DFT results

According to DFT (PBEsol), the neutral Vac_Sb defect in half-Heusler CoSbV (pure-element reservoirs, 24-atom supercell) has an energy of formation of 3.33 eV.
According to DFT (PBE), a neutral Si-on-Sn antisite (site 1 of 2) in Sn2Si3C5 (space group Cm) (30-atom cell, from the pure elements) has an energy of formation of -2.05 eV.
At the DFT (PBEsol) level, the neutral Oᵢ defect in MgMn₄O₆ (space group P-1) (pure-element reservoirs, 33-atom supercell) shows an energy of formation of -1.66 eV.
At the DFT (PBE) level, the neutral V_Al defect (site 2 of 2) in defect chalcopyrite Al₂CdTe₄ (space group I-4) (pure-element reservoirs, 35-atom supercell) shows an energy of formation of 3.34 eV.
According to DFT-LDA, the neutral V_Zn defect in wurtzite zinc(II) selenide (space group P6₃mc) (+2% biaxial (0001) strain, 36-atom supercell, Se-rich conditions) has an energy of formation of 2.29 eV.
At the DFT-LDA level, the neutral V_Ga defect (site 2 of 2) in AlGa₂N₃ (space group P6₃mc) (pure-element reservoirs, 36-atom supercell) (remark: doubtful: it includes the strain energy of another functional's geometry) shows an energy of formation of 8.11 eV.
According to SevenNet-l3i5+D3(BJ) (machine-learned potential), a neutral Cs vacancy in CsCl-type CsI (space group Pm-3m) (32-atom cell, Cs-rich) has an energy of formation of 2.62 eV.
At the PBE+D3 level, a neutral Se vacancy in Mg3Zn3S5Se (space group P3m1) (48-atom cell, from the pure elements) (remark: doubtful: it includes the strain energy of another functional's geometry) shows an energy of formation of 3.53 eV.
At the MACE-MPA-0 (machine-learned potential) level, the neutral V_Si defect in ordered Ge₁.₅Si₁.₅N₄ (space group R3) (pure-element reservoirs, 28-atom supercell) shows an energy of formation of 8.67 eV.
At the r2SCAN meta-GGA level, a neutral As-on-S antisite (next to 1 P) in Na6AsPS8 (space group P-4) (32-atom cell, from the pure elements) shows an energy of formation of 2.46 eV.
At the PBEsol+D3(BJ) level, a neutral In vacancy in rock-salt InN (space group Fm-3m) (32-atom cell, In-rich) (remark: doubtful: it includes the strain energy of another functional's geometry) shows an energy of formation of 4.56 eV.
According to PET-OMat-S+D3(BJ) (machine-learned potential), the neutral Br_Cl defect (site 2 of 2) in ordered LiCl₀.₈Br₀.₂ (space group I4/mmm) (pure-element reservoirs, 50-atom supercell) has an energy of formation of 0.64 eV.
According to r2SCAN meta-GGA, the neutral Bᵢ defect in Be (beryllium) (space group P6₃/mmc) (pure-element reservoirs, 72-atom supercell) (remark: doubtful) has an energy of formation of 3.78 eV.
According to DFT (PBE), a neutral Mo vacancy in WMoN2 (space group P63/mmc) (32-atom cell, from the pure elements) (remark: doubtful: it includes the strain energy of another functional's geometry) has an energy of formation of -0.82 eV.
According to PET-MAD-S 1.6 (machine-learned potential), the neutral V_N defect (site 4 of 4) in Hf₈N₅ (space group P-4m2) (N-rich environment, 26 atoms per supercell) has an energy of formation of 3.76 eV.
At the r2SCAN+rVV10 level, the neutral Inᵢ defect in AsIn₃Sb₂ (space group P-3m1) (pure-element reservoirs, 24-atom supercell) (remark: doubtful: it includes the strain energy of another functional's geometry) shows an energy of formation of 1.21 eV.
At the r2SCAN meta-GGA level, the neutral Hᵢ defect in HInO₂ (space group Pmn2₁) (pure-element reservoirs, 32-atom supercell) shows an energy of formation of 1.43 eV.
At the SevenNet-l3i5 (machine-learned potential) level, the neutral V_Ta defect in LiNaNbO₆Ta (space group R3) (pure-element reservoirs, 40-atom supercell) shows an energy of formation of 16.20 eV.
According to revPBE, the neutral As_Ga defect (site 3 of 3) in ordered Ga₀.₅Al₀.₅As (space group P1) (pure-element reservoirs, 24-atom supercell) (remark: doubtful: it includes the strain energy of another functional's geometry) has an energy of formation of 2.31 eV.
At the revTPSS level, a neutral Pb-on-S antisite in galena (PbS) (space group Fm-3m) (54-atom cell, S-rich) (remark: doubtful: it includes the strain energy of another functional's geometry) shows an energy of formation of 4.58 eV.
At the DFT (PBE) level, the neutral In_As defect in ordered InP₀.₅As₀.₅ (space group P-4m2) (pure-element reservoirs, 32-atom supercell) shows an energy of formation of 2.31 eV.
According to BLYP, a neutral H interstitial in CrF3 (space group R-3c) (32-atom cell, Cr-rich) (remark: doubtful: it includes the strain energy of another functional's geometry) has an energy of formation of 1.37 eV.
At the DFT (PBE) level, the neutral V_S defect (site 2 of 2) in Cd₃S₂Se (space group P3m1) (pure-element reservoirs, 24-atom supercell) shows an energy of formation of 2.67 eV.
At the DFT (PBE) level, the neutral Nb_Mo defect in MoNbSe₄ (space group Cm) (pure-element reservoirs, 36-atom supercell) (remark: doubtful: it includes the strain energy of another functional's geometry) shows an energy of formation of -0.57 eV.